DFT results

r2SCAN gives Ta on the Zr site paired with Ca on the Zr site (Ta(Zr)–Ca(Zr)) in monoclinic ZrO2 (charge state -1) a net atomic charge from Bader analysis for one Zr atom 4.2 Å from the center of the defect of 2.63 e, a net atomic charge from Bader analysis for one O atom 4.2 Å from the center of the defect of -1.35 e and a net atomic charge from Bader analysis for one Zr atom 4.9 Å from the center of the defect of 2.64 e.